Calculated properties

At the hybrid DFT (HSE06) level, SrAu4As4 (I4/m) (remark: doubtful: it includes the strain energy of another functional's geometry) shows a ΔH_f of -0.28 eV atom⁻¹.
At the RPA@r2SCAN level, rhombohedral InHfTe2 (No. 166) shows a ΔH_f of -0.55 eV atom⁻¹.
According to r2SCAN+rVV10, orthorhombic Ag5Co6Ir (No. 65) (remark: doubtful: it includes the strain energy of another functional's geometry) has a ΔH_f of 0.38 eV atom⁻¹.
According to MACE-MPA-0 (machine-learned potential), orthorhombic CrHf2Si6 (No. 21) has a ΔH_f of -0.33 eV atom⁻¹.
At the DFT (r2SCAN) level, orthorhombic GaZn2Pd4Mg (No. 38) shows a ΔH_f of -0.64 eV atom⁻¹.
At the DFT (r2SCAN) level, hexagonal TlLaSeTe (No. 187) shows a ΔH_f of -1.50 eV atom⁻¹.
According to DFT (PBEsol), orthorhombic Hg2KF5 (No. 71) has a ΔH_f of -1.74 eV atom⁻¹.
At the optPBE-vdW level, triclinic Pd4Ge (No. 2) (remark: doubtful: it includes the strain energy of another functional's geometry) shows a ΔH_f of -0.28 eV atom⁻¹.
At the hybrid DFT (HSE06) level, rhombohedral Bi2PdSrO6 (No. 146) (remark: doubtful: it includes the strain energy of another functional's geometry) shows a ΔH_f of -1.20 eV atom⁻¹.
According to PET-MAD-S 1.6+D3(BJ) (machine-learned potential), monoclinic Sn2CdMgCs4 (No. 12) has a ΔH_f of -0.26 eV atom⁻¹.
According to hybrid DFT (HSE06), InGeBi (Cm) has a ΔH_f of 0.18 eV atom⁻¹.
At the DFT (PBEsol) level, tetragonal IrTa2Ge2 (No. 127) shows a ΔH_f of -0.24 eV atom⁻¹.
At the hybrid DFT (HSE06) level, trigonal MoTaSi2C4 (No. 156) shows a ΔH_f of 0.23 eV atom⁻¹.
According to hybrid DFT (HSE06), tetragonal AuInRb2H6 (No. 139) (remark: doubtful: it includes the strain energy of another functional's geometry) has a ΔH_f of 0.01 eV atom⁻¹.
According to hybrid DFT (HSE06), BiSbAs2 (R3m) (remark: doubtful: it includes the strain energy of another functional's geometry) has a ΔH_f of 0.02 eV atom⁻¹.
At the DFT (PBEsol) level, hexagonal TiSe (No. 187) shows a ΔH_f of -1.25 eV atom⁻¹. Experimentally, TiSe (phase not stated) has a formation enthalpy of -222 kJ/mol (298.15 K, provisional value, uncertainty 42 kJ/mol, phase homogeneity range uncertain, calorimetry).